DFT results

We ran DFT (PBEsol) on CeCu2SiGe(100) surface (No. 107) (t_film = 4.1 Å) (remark: doubtful) and found that its WF is 3.90 eV. When L10 NiCu(110) surface (No. 123) (t_film = 14.2 Å) is calculated with DFT (PBE), the WF is 4.82 eV. When the (110) surface of TiMoSi4 (F222) (6.1 Å film) is calculated with DFT (PBEsol), the WF is 4.32 eV. We ran DFT (PBEsol) on L12 TiZn3(111) surface (t_film = 4.5 Å) and found that its WF is 4.49 eV. When TiVSi4(001) surface (No. 13) (t_film = 6.1 Å) is calculated with DFT (PBE), the WF is 4.27 eV. We ran r²SCAN+SOC on a (100)-oriented slab of IrO2 (thickness of about 9 Å, with substitution of the outermost O by Se) and found that its WF is 5.18 eV. We ran BLYP on the (010) surface of ZrP2 (Pnma) (7.0 Å film) and found that its WF is 3.84 eV. We ran DFT (PBEsol) on the (110) surface of ScAg2Al (Fm-3m) (6.9 Å film) and found that its WF is 4.05 eV.